Simulation summary

MnKCl₂F (space group P4/mmm, tetragonal) by r2SCAN+U -> hole mass (in the ab plane) 7.6 m_e, hole mass (along c) 2.3 m_e